First-principles data

NiCoFeF6 (P42nm)
functional: r2SCAN+U
quadrupole coupling size (Co): 98.6 MHz
highest NQR line (Co): 21.1 MHz
field gradient Vzz (Fe): 18.5 ×10²¹ V/m²
field gradient's asymmetry (Fe): 0.24

SmYO2(O2) (Cm)
functional: r2SCAN
volume: 13 Å³/atom

NASICON LiTi2(PO4)3
functional: HSE06
calculated least direct gap: 4.32 eV
calculated band gap with spin-orbit coupling: 4.31 eV

Ba8PtZn2 (C2/m)
functional: r2SCAN+rVV10
formation energy: -0.2 eV/atom

NaAgZrSe3 (P2_1/m)
functional: r2SCAN
volume: 24 Å³/atom

SmRuGe (Pnma)
functional: r2SCAN
reflectance (450 nm): 48 %
reflectance (550 nm): 43 %
reflectance (633 nm): 49 %
reflectance (650 nm): 51 %

RbRh3S5 (C2/m)
functional: r2SCAN
mean Bader charge (Rb): 0.82 e
mean Bader charge (Rh): 0.61 e
mean Bader charge (S): -0.53 e

LiIn2CrCl6 (Fm-3m)
functional: r2SCAN+U
mean Bader charge (Li): 0.92 e
mean Bader charge (In): 0.85 e
mean Bader charge (Cr): 1.68 e
mean Bader charge (Cl): -0.72 e